Formula	Space group	System	Method	Remark	Result
hexagonal NbB2 (niobium diboride)	P6/mmm	Ta substituting for Nb (Ta_Nb)	optB86b-vdW on r²SCAN geometries	not checked against measurements	Ta impurity formation energy, referenced to bulk Ta and bulk Nb 0.20 eV
AlN (aluminium nitride)	-	Ir substituting for Al (Ir_Al), M_tot = 1 μ_B at q = +1, M_tot = 2 μ_B at q = 0	r²SCAN	such values missed their lab check	ΔE_rel at q = +1, initial geometry q = 0 0.65 eV; S_HR in charge state +1, from the geometry of charge state 0 12; ħΩ (charge +1, +1/0 configuration coordinate) 44 meV; ΔE_rel at q = 0, initial geometry q = +1 0.68 eV; S_HR in charge state 0, from the geometry of charge state +1 13; ħΩ (charge 0, +1/0 configuration coordinate) 44 meV
Mo(110) covered by a half-monolayer O adlayer in threefold hollows, (2×1) periodicity	-	one impact of a neutral 50 eV Ar atom, incident at 75° from the normal, on a line that passes 1.77 Å from O 1.1 Å above the top and 0.94 Å from O 1.1 Å above the top, slab at 0 K	r²SCAN molecular dynamics	not checked against measurements; one trajectory, not a mean	number of the slab's original bonds that stay broken between surviving atoms after relaxing 2; new-bond count of the slab between retained atoms, after relaxing 2
the reaction SiHOC(CF3)(CHC(CF3)(O))* → hfac* + SiH* on Rh(100)	-	hfac: hexafluoroacetylacetonate	RPBE//rev-vdW-DF2	not checked against measurements	ΔE of reaction with adsorbates at infinite separation -0.59 eV
4H-SiC	P63mc	B on Si's site next to Mg on Si's site, in its lowest form at each charge	r²SCAN	the spin is unsure; not checked against measurements	trap level E_t − E_v (0/−) 0.38 eV; pressure coefficient of the energy separation from the VBM up to the (0/-1) level 1 meV/GPa; pressure coefficient of E_C − ε(0/-1) 1 meV/GPa
amorphous SiO2 at a free-OH density of 1.4 nm⁻²	-	reaction Si* + 4 iPrOH(g) → Si vacancy holding 4 H + Si(OiPr)4(g) at a top Si atom (originally bonded to 4 O), in-plane supercell area: 1.45 nm2	r²SCAN+rVV10	this method missed its lab check on which materials etch; a state may be metastable; another Si also takes a fifth neighbour, which the equation doesn't show; one patch of a glass that a learned potential made; the site is in a strained three-membered ring; the surface is metastable, as it has a lower form	overall reaction energy, normalized per atom removed -2.72 eV
amorphous In-Ga-Zn-O (In:Ga:Zn = 1:3:2)	-	Ga atom (bonded to 4 O; 3.22 Å from the defect) at an O vacancy holding two H (charge 0; as two H on metals; the missing O was bonded to 1 Ga and 3 Zn; nearest metals Zn at 1.7 Å, Zn at 2.0 Å, Ga at 2.3 Å, Zn at 2.9 Å and Ga at 3.2 Å)	LAK on r²SCAN geometries	such values missed their lab check; a learned potential made the glass	⁷¹Ga quadrupole coupling C_Q (eQV_zz/h) -19.3 MHz
bare (001) surface of monoclinic HfO2	-	surface Hf atom (bonded to 5 O, and to C of the adsorbate; 0.8 Å below the adsorbate-free surface's top heavy atom) beside intact adsorbed AlMe3, surface concentration Γ = 0.95 nm⁻²	r²SCAN+rVV10	the surface is metastable, as it has a lower form; at best metastable, as a reacted form is lower	min. Hf-O bond distance 1.99 Å; longest Hf-O bond distance 2.43 Å; surface–adsorbate Hf–C bond length 2.43 Å
c-diindium trioxide	-	complex formed by Zn substituting for In and an interstitial F atom (Zn_In–F_i), charge -1, spin 1/2, on the In site with 6 O at a mean 2.18 Å, about C1 symmetry, nucleus: O with 3 In at 2.11 to 2.17 Å and 1 Zn at 2.28 Å, 2.63 Å from the atom with the most spin	HSE	-	¹⁷O isotropic hyperfine coupling constant -18.9 MHz; A_dip(¹⁷O) (A∥ = A_iso + 2A_dip) -12.5 MHz; net unpaired spin inside the atomic Voronoi polyhedron 0.070 electrons; spin-up minus spin-down s occupation in the atom's PAW sphere 0.003 electrons; l = 1 component of the spin population in the atom's PAW sphere 0.064 electrons
cleavage of the Si–O bond by aqueous HF2⁻ in the Si(OSiH3)(OH)2-OSiH3 cluster model of SiO2	-	microsolvated with 1 extra H2O, 1 mol·L⁻¹ etchant, associative (via adduct)	ωB97M-V/C-PCM//B3LYP-D4	this method missed its lab check; with so few waters the separated reactants lie too high, so the etchant seems too reactive	ΔG of the reactant complex vs. separated reactants (25 °C) 7.6 kJ/mol; free energy of the Si–F bond-forming transition state TS1 relative to the isolated reactants at 25 °C 40.0 kJ/mol; Gibbs energy of the addition intermediate at 25 °C measured from the isolated reactants 27.7 kJ/mol; free-energy change from the separated reactants to the second transition state (Si–O bond scission accompanied by hydrogen transfer) at 25 °C 40.5 kJ/mol; Gibbs free energy of the product complex relative to the separated reactants at 25 °C 13.6 kJ/mol
H-terminated diamond(100)-(2×1) with one H per dimer atom	-	etch step (*C)2(*CH)CH + I(g) → (*C)2(*CH)C• + HI(g) (I• taking H), in-plane supercell area: 1.01 nm2	HSE06-D3(BJ)//r²SCAN+rVV10 with a ωB97M-V cluster correction	not checked against measurements; without the halogen atom's spin-orbit coupling	net reaction energy including product desorption, relative to the separated reactants 1.47 eV
reaction Nb(Cp)* → Nb(cyclo[CCHCHCHCH])* + H* on Si-terminated NbSi2(10-12) precovered with 15.6 Si per nm²	-	periodic surface cell of 1.53 square nanometres	RPBE//rev-vdW-DF2	the surface itself rearranges; the layer rearranges into a lower form than its reference; an adsorbed state may be short-lived; the layer has a lower arrangement that the search missed; the saddle has no imaginary mode on a rigid slab; counts from the reactant's rearranged layer; the layer is metastable; the barrier may be too low, as DFT didn't follow the whole path; the saddle is mainly another motion than the bond's breaking	transition-state energy relative to the adsorbed reactant 1.61 eV